2H-MoTe2 (P63/mmc) with Re on 3.12% of the Mo sites (4.1×10²⁰ cm⁻³), bulk layered crystal, periodic array of neutral dopants, at the undoped r2SCAN+rVV10 lattice, site symmetry mm2, no spin-orbit coupling | LAK on r²SCAN+rVV10 geometries (remark: not checked against measurements; another form is close in energy, and other methods may prefer it) | calculated mean energy of the majority-spin in-gap impurity band above the valence band maximum: 0.41 eV | calculated lower edge of the majority-spin in-gap impurity band relative to the VBM: 0.37 eV | calculated energy above E$_v$ of the top of the majority-spin impurity band in the band gap: 0.47 eV | electron occupancy of the in-gap impurity band in the majority-spin channel: 100 % | Re character of the majority-spin in-gap impurity band: 21 % | contribution from the neighbours of Re to the impurity band in the band gap (majority spin): 10 %
InGaZnO$_4$:W (R3m) at a doping concentration of 7.7×10²⁰ cm⁻³ (6.25% of Ga replaced), Ga/Zn layer-ordered crystal, charge-neutral dopants repeated periodically, cell at the pristine-host r2SCAN lattice, dopant site 3m, spin-orbit omitted | TASK on r²SCAN geometries (remark: not checked against measurements; another form is close in energy, and other methods may prefer it) | calculated mean energy of the majority-spin in-gap impurity band above the valence band maximum: 2.37 eV | calculated lower edge of the majority-spin in-gap impurity band relative to the VBM: 2.36 eV | calculated energy above E$_v$ of the top of the majority-spin impurity band in the band gap: 2.37 eV | electron occupancy of the in-gap impurity band in the majority-spin channel: 100 % | W character of the majority-spin in-gap impurity band: 71 % | contribution from the neighbours of W to the impurity band in the band gap (majority spin): 20 %